optB88-vdW predicts that Sb at the vanadium position in L12 VIr₃ (1 out of 8) has a density of states within about 0.4 eV of the Fermi energy of 0.642 states/eV per atom.

SOGGA gives monoclinic lanthanum cobalt manganite a density of states within about 0.4 eV of the Fermi energy of 0.376 states/eV per atom, a DOS spin polarization near EF of -88.11 % and a max. atomic spin moment ms of 2.763 μB.

HSE06 hybrid DFT predicts that Y₄Cu₂ZnGa (R3̄m, No. 166) has a density of states within about 0.4 eV of the Fermi energy of 0.558 states/eV per atom.

r2SCAN meta-GGA predicts that Bi at the Sb position (4-fold site) in BaPdAgSb₂ (Cmme, No. 67) (1 out of 12) has a density of states within about 0.4 eV of the Fermi energy of 0.371 states/eV per atom.

r2SCAN meta-GGA gives Ti at the Mn position in MnCoPd₃Ni₃ (P4mm, No. 99) (1 out of 4) a density of states within about 0.4 eV of the Fermi energy of 0.780 states/eV per atom, a DOS spin polarization near EF of -53.42 %, a net spin magnetic moment per cell of 30.51 μB and a max. atomic spin moment ms of 3.874 μB.

optPBE-vdW predicts that La₂Co₃RuGe₄ (P4̄m2, No. 115) has a density of states within about 0.4 eV of the Fermi energy of 0.671 states/eV per atom, a DOS spin polarization near EF of 9.54 % and a max. atomic spin moment ms of 0.584 μB.

GGA-PBEsol gives Sc at the Zr position (18-fold site) in Zr₂Co₁₂P₇ (P6̄, No. 174) (1 out of 4) a density of states within about 0.4 eV of the Fermi energy of 0.737 states/eV per atom, a DOS spin polarization near EF of -14.93 %, a net spin magnetic moment per cell of 8.962 μB and a max. atomic spin moment ms of 0.681 μB.

GGA-PBEsol predicts that Cr at the Fe position (site 1 of 4) in Fe₇Co (P4/mmm, No. 123) (1 out of 28) (remark: doubtful) has a density of states within about 0.4 eV of the Fermi energy of 0.826 states/eV per atom, a DOS spin polarization near EF of 13.15 %, a net spin magnetic moment per cell of 67.54 μB and a max. atomic spin moment ms of 2.412 μB.

r2SCAN meta-GGA predicts that Ga at the Pd position in A15 V₃Pd (12.5% Ga substitution) has a density of states within about 0.4 eV of the Fermi energy of 1.138 states/eV per atom.

SOGGA predicts that YMnNi₄ (F4̄3m, No. 216) has a density of states within about 0.4 eV of the Fermi energy of 0.840 states/eV per atom, a DOS spin polarization near EF of -33.10 % and a max. atomic spin moment ms of 3.791 μB.

HSE06 hybrid DFT predicts that TiNbAl2 (P4/mmm) has a density of states within about 0.4 eV of the Fermi energy of 0.438 states/eV per atom.

r²SCAN+rVV10 gives CoTaNbSe₆ (Cm, No. 8) a density of states within about 0.4 eV of the Fermi energy of 0.478 states/eV per atom.

DFT-LDA predicts that SrCoO2Br (Cmcm) has a density of states within about 0.4 eV of the Fermi energy of 0.638 states/eV per atom, a DOS spin polarization near EF of -91.22 % and a max. atomic spin moment ms of 1.613 μB.

r2SCAN meta-GGA predicts that SrZnSi (P6̄m2, No. 187) has a density of states within about 0.4 eV of the Fermi energy of 0.308 states/eV per atom, a Hill shear modulus of 40.92 GPa, an E_VRH of 98.33 GPa, a stiffness matrix element C11 of 132.0 GPa, a stiffness matrix element C12 of 33.99 GPa and a stiffness matrix element C13 of 18.56 GPa.

r²SCAN+rVV10 predicts that Mo₃ReS₅Se₃ (Cm, No. 8) has a density of states within about 0.4 eV of the Fermi energy of 0.246 states/eV per atom.

GGA-PBEsol gives Ga substituting for Pt (site 3 of 3) in Pt5Au (P4/mmm) (1 in 20) a density of states within about 0.4 eV of the Fermi energy of 1.157 states/eV per atom.

GGA-PBEsol predicts that As at the P position (next to 2 Hf and 4 Zr) in ordered Hf₀.₂₅Zr₀.₇₅P (Pm3̄m, No. 221) (1 out of 16) has a density of states within about 0.4 eV of the Fermi energy of 0.441 states/eV per atom.

GGA-PBEsol predicts that a neutral Sc self-interstitial in ScHfZr₆ (Amm2, No. 38) (32-atom supercell) has a density of states within about 0.4 eV of the Fermi energy of 1.075 states/eV per atom.

r²SCAN+SOC predicts that Ca at the Mo position in molybdenum diarsenide (C2/m, No. 12) (25% Ca substitution) has a density of states within about 0.4 eV of the Fermi energy of 0.290 states/eV per atom.

GGA-PBEsol predicts that Fe at the Cr position in TaCrGa (C2/m, No. 12) (1 out of 12) has a density of states within about 0.4 eV of the Fermi energy of 0.782 states/eV per atom, a DOS spin polarization near EF of 0.97 %, a net spin magnetic moment per cell of 0.977 μB and a max. atomic spin moment ms of 0.944 μB.

r2SCAN meta-GGA predicts that Hf₅Si₃ (P6₃/mcm, No. 193) has a density of states within about 0.4 eV of the Fermi energy of 0.447 states/eV per atom.

HSE06 hybrid DFT gives a neutral B interstitial in Zr2PbO2 (I4/mmm) (25-atom cell) a density of states within about 0.4 eV of the Fermi energy of 0.234 states/eV per atom.

GGA-PBEsol predicts that a neutral Au interstitial in AuCu2Sn3 (P-3m1) (36-atom cell) has a density of states within about 0.4 eV of the Fermi energy of 0.311 states/eV per atom.

HSE06 hybrid DFT predicts that a neutral B-site vacancy (site 1 of 2) in MnCoB₂ (Pmc2₁, No. 26) (32-atom supercell) has a density of states within about 0.4 eV of the Fermi energy of 0.203 states/eV per atom, a DOS spin polarization near EF of 9.29 %, a net spin magnetic moment per cell of 35.05 μB and a max. atomic spin moment ms of 3.386 μB.